We ran PBEsol+D3(BJ) on the (110) facet of orthorhombic Ga3PAs2 in Cmc21 (11.6 Å thick layer) and found that its electron affinity is 3.90 eV.
When an isolated sheet of triclinic antimony trisulfide in P-1 (N = 2 layers) is calculated with rVV10, the electron affinity is 3.68 eV.
We ran PBEsol on Sb substituting for Bi (site 1 of 2) in a sheet of SnGeBi4Te8 (25% Sb) and found that its electron affinity is 4.30 eV.
When the (001) facet of tetragonal lithium lutetium fluoride in I41/a (10.5 Å thick layer) is calculated with PBEsol, the electron affinity is 2.00 eV.
When neutral antisite N on the C sublattice in a sheet of CoC4N2H4Cl2 (supercell size: 26 atoms) is calculated with r2SCAN+rVV10 (remark: doubtful), the electron affinity is 4.03 eV.
We ran r2SCAN on the (100) surface of Ga2Al3As3Sb2 in Imm2 (4.1 Å film) and found that its electron affinity is 3.84 eV.
We ran PBEsol on the (100) surface of In2Ga2AlAs5 in I-4m2 (8.2 Å film) and found that its electron affinity is 4.06 eV.
When the (010) facet of monoclinic ZnInGeAs3 in Cm (4.1 Å thick layer) is calculated with r2SCAN, the electron affinity is 3.85 eV.
We ran PBEsol on the (100) facet of stannite Ag2CdGeSe4 (5.9 Å thick layer) and found that its electron affinity is 4.41 eV.
When the (100) facet of tetragonal BeAg2SnS4 in I-42m (7.9 Å thick layer) is calculated with HISS, the electron affinity is 4.35 eV.
We ran HSE06@PBE on the (010) facet of monoclinic barium disulfide in C2/c (9.4 Å thick layer) and found that its electron affinity is 2.17 eV.
When the (010) facet of orthorhombic Pb3Sn2Se5 in Immm (9.1 Å thick layer) is calculated with r2SCAN+rVV10, the electron affinity is 3.64 eV.
We ran TASK on the (100) facet of monoclinic bismuth vanadate in C2 (12.6 Å thick layer) and found that its electron affinity is 4.47 eV.
We ran HISS on a (110) film of Rb2TeO2F4 (about 10 Å thick ({10-10} on the underlying hexagonal axes), with Tl for the outermost Rb) and found that its electron affinity is 2.57 eV.
We ran r2SCAN-L on the (11-20) surface of LiCaGaF6 in P312 (7.6 Å film) and found that its electron affinity is 2.81 eV.
When a (11-20)-cut slab of ZnAlPS (roughly 13 angstroms thick, using the ordered phase's crystallographic axes) is calculated with optB86b-vdW, the electron affinity is 4.17 eV.
When the (0001) facet of rhombohedral magnesium bismuthide in R-3c (14.3 Å thick layer) is calculated with r2SCAN, the electron affinity is 4.61 eV.
When an isolated sheet of monoclinic ordered MoSe0.5Te1.5 in C2/m (1-layer) is calculated with rev-vdW-DF2 (remark: doubtful), the electron affinity is 3.85 eV.
When the (010) facet of monoclinic K2HgTe2 in C2/m (7.0 Å thick layer) is calculated with HISS, the electron affinity is 2.58 eV.
When the (010) facet of monoclinic Rb4NiO4 in C2/m (6.3 Å thick layer) is calculated with HISS (remark: doubtful: this k-mesh is coarse for a metal), the electron affinity is 0.43 eV.
We ran r2SCAN+SOC on the (11-20) surface of InAsF6 in R-3 (15.2 Å film) and found that its electron affinity is 3.77 eV.
We ran LDA on the (11-20) facet of trigonal AlGeP in P3m1 (9.8 Å thick layer) and found that its electron affinity is 4.76 eV.
We ran HISS on the (100) facet of triclinic ordered PbSnS1.5Te0.5 in P-1 (13.8 Å thick layer) (remark: doubtful: the cells may differ in a second way, such as a distortion that only some of them made, so their differences needn't come from the stated change) and found that its electron affinity is 4.06 eV.
We ran PBEsol on the (100) surface of AcBr2I in Cmcm (9.6 Å film) and found that its electron affinity is 2.93 eV.
We ran PBEsol+U+SOC on the (100) facet of zircon-type holmium orthovanadate (3.6 Å thick layer) and found that its electron affinity is 3.53 eV.
We ran r2SCAN+D3(BJ)-ATM on the (110) facet of double perovskite Ba2CdTeO6 (5.9 Å thick layer) and found that its electron affinity is 4.30 eV.
We ran GAM on a sheet of W4SnS10 in Cm (1 layer) and found that its electron affinity is 5.29 eV.
We ran r2SCAN on a (100)-cut slab of Al2BP3 (roughly 7 angstroms thick, using the ordered phase's crystallographic axes) and found that its electron affinity is 4.67 eV.
We ran mTASK on the (010) facet of orthorhombic ordered In0.6Al0.4As0.8Sb0.2 in Imm2 (8.5 Å thick layer) and found that its electron affinity is 3.24 eV.
When the (11-20) surface of Sr3Bi2 in P-3m1 (8.4 Å film) is calculated with HSEsol, the electron affinity is 3.08 eV.
We ran HSE06 on a (11-20)-cut slab of FrCrSe2 (around 8 Å in thickness, indices relative to the ordered structure's axes, outermost Fr exchanged for Cs) and found that its electron affinity is 2.60 eV.
When the (100) facet of orthorhombic KCO2H in Cmcm (11.7 Å thick layer) is calculated with HLE17, the electron affinity is 3.28 eV.